Os2PtBe (P4mm, No. 99) by DFT-r2SCAN -> formation energy -0.24 eV per atom